Calculated properties

BEEF-vdW predicts that 1T-TaSe2 has an elastic stiffness coefficient c13 of 0.10 GPa, an elastic stiffness coefficient c33 of 9.82 GPa, an elastic stiffness coefficient c44 of 3.95 GPa and a Poisson's ratio νH in the Hill approximation of 0.170. DFT (r2SCAN) predicts that SnNa2MgTe4 (I-4) (remark: doubtful: it relaxed to a cell whose proportions differ from the given one's by over 8%) has an elastic stiffness coefficient c13 of 18.85 GPa, an elastic stiffness coefficient c33 of 16.37 GPa, an elastic stiffness coefficient c44 of 10.08 GPa, a Poisson's ratio νH in the Hill approximation of 0.371, an aggregate compressional wave velocity VP of 2.591 km s⁻¹ and a transverse elastic wave velocity in the polycrystal of 1.175 km s⁻¹. DFT (PBEsol) gives RhCo (P4/nmm) an elastic stiffness coefficient c13 of 187.9 GPa, an elastic stiffness coefficient c33 of 343.6 GPa, an elastic stiffness coefficient c44 of 180.2 GPa, a maximum spin magnetic moment on a single atom of 1.585 μB, a magnetocrystalline anisotropy per atom (positive favours an easy axis over an easy plane) of -0.054 meV atom⁻¹ and a magnetocrystalline anisotropy energy density (positive for an easy axis) of -0.721 MJ/m³. rVV10 gives Tl2HCl (P4/mmm) an elastic stiffness coefficient c13 of 6.19 GPa, an elastic stiffness coefficient c33 of 61.06 GPa, an elastic stiffness coefficient c44 of 2.59 GPa and a Poisson's ratio νH in the Hill approximation of 0.354. DFT (r2SCAN) predicts that Sr2AsI (R-3m) has an elastic stiffness coefficient c13 of 16.63 GPa, an elastic stiffness coefficient c33 of 44.08 GPa, an elastic stiffness coefficient c44 of 17.26 GPa, a Poisson's ratio νH in the Hill approximation of 0.238, an aggregate compressional wave velocity VP of 3.522 km s⁻¹ and a transverse elastic wave velocity in the polycrystal of 2.066 km s⁻¹. DFT (PBEsol) predicts that Al2In4P3As3 (P3m1) has an elastic stiffness coefficient c13 of 37.10 GPa, an elastic stiffness coefficient c33 of 126.3 GPa, an elastic stiffness coefficient c44 of 28.13 GPa, a Poisson's ratio νH in the Hill approximation of 0.289, an empirical Vickers hardness estimate of 4.920 GPa and an aggregate compressional wave velocity VP of 4.878 km s⁻¹. SG4 gives Cu2Cr (I4/mmm) (remark: not the ground state; doubtful) an elastic stiffness coefficient c13 of 153.4 GPa, an elastic stiffness coefficient c33 of 270.5 GPa, an elastic stiffness coefficient c44 of 108.8 GPa, a Poisson's ratio νH in the Hill approximation of 0.366, an aggregate compressional wave velocity VP of 5.623 km s⁻¹ and a transverse elastic wave velocity in the polycrystal of 2.588 km s⁻¹. DFT (r2SCAN) gives Rb2GeBr4 (I4/mmm) an elastic stiffness coefficient c13 of 8.59 GPa, an elastic stiffness coefficient c33 of 35.29 GPa, an elastic stiffness coefficient c44 of 4.45 GPa, a Poisson's ratio νH in the Hill approximation of 0.306, an aggregate compressional wave velocity VP of 2.841 km s⁻¹ and a transverse elastic wave velocity in the polycrystal of 1.501 km s⁻¹. DFT (PBEsol) gives Zn2Cd3Te5 (I-4m2) an elastic stiffness coefficient c13 of 37.81 GPa, an elastic stiffness coefficient c33 of 60.33 GPa, an elastic stiffness coefficient c44 of 22.48 GPa, a Poisson's ratio νH in the Hill approximation of 0.332, an aggregate compressional wave velocity VP of 3.406 km s⁻¹ and a transverse elastic wave velocity in the polycrystal of 1.708 km s⁻¹. DFT-LDA gives AlInB2N4 (P3m1) an elastic stiffness coefficient c13 of 118.0 GPa, an elastic stiffness coefficient c33 of 662.5 GPa, an elastic stiffness coefficient c44 of 75.93 GPa, a Poisson's ratio νH in the Hill approximation of 0.325, an empirical Vickers hardness estimate of 13.89 GPa and an aggregate compressional wave velocity VP of 8.357 km s⁻¹. r2SCAN+D3(BJ) gives AlPGeS (P3m1) (lattice fixed to that of AlPSiS) an elastic stiffness coefficient c13 of 15.26 GPa, an elastic stiffness coefficient c33 of 38.10 GPa, an elastic stiffness coefficient c44 of 8.63 GPa and a Poisson's ratio νH in the Hill approximation of 0.263. DFT (PBEsol) gives CuNa5O2Te (P4/mmm) an elastic stiffness coefficient c13 of 23.80 GPa, an elastic stiffness coefficient c33 of 68.39 GPa, an elastic stiffness coefficient c44 of 10.69 GPa, a Poisson's ratio νH in the Hill approximation of 0.302, an aggregate compressional wave velocity VP of 4.290 km s⁻¹ and a transverse elastic wave velocity in the polycrystal of 2.285 km s⁻¹.